Within RPBE on r²SCAN geometries, one impact of a neutral 50 eV Ar atom on initially clean buckled-dimer Si(100)-p(2×2) with 13.5 F atoms added per nm² (incident along the normal, aimed at a point 0.1 Å from the highest Si atom, on a line that passes 1.30 Å from F 0.8 Å above the top and 1.50 Å from F 0.6 Å above the top, slab at 0 K) (remark: not checked against measurements; the slab is thin for this impact; one trajectory, not a mean) is found to have a ΔE from the pre-impact slab and free projectile to the relaxed slab and everything that left it, at rest of 6.68 eV.
Within HSE06 on r²SCAN geometries, an O atom (bonded to 3 Ga; 2.93 Å from the defect) at an O vacancy holding one H (charge +1; as H on metal; the missing O was bonded to 2 Ga and 1 Zn; nearest metals Zn at 1.9 Å, Ga at 2.0 Å, Ga at 2.4 Å, Zn at 3.2 Å and Ga at 3.3 Å) in amorphous ternary oxide containing gallium and zinc in a mole ratio of 1 to 2 (remark: such values missed their lab check; a learned potential made the glass) is found to have a ¹⁷O NMR quadrupolar coupling parameter C_Q of 5.01 MHz.